Calculated properties

compound, symmetry, functional, small-sphere absorption in water over the 400–700 nm range [μm²/μm³], small-sphere absorption in water over the 700–1350 nm range [μm²/μm³]
ZrLa3Sb5, "P63/mcm, hexagonal", r2SCAN+rVV10, 13, 4.6